Calculated properties

CaCuP (11-20) surface in No. 194, 6.0 Å thick film by DFT (PBE) -> valence band maximum below the vacuum level 4.16 eV